First-principles data

Compound & Space group & Theory & Valence spin splitting [meV] & Valence spin splitting coefficient α [eV Å] & Conduction spin splitting [meV] & Conduction spin splitting coefficient α [eV Å] \\
\hline
CsRbP3 & Fmmm & r2SCAN+SOC & 0.00 & 0.00 & 0.00 & 0.00 \\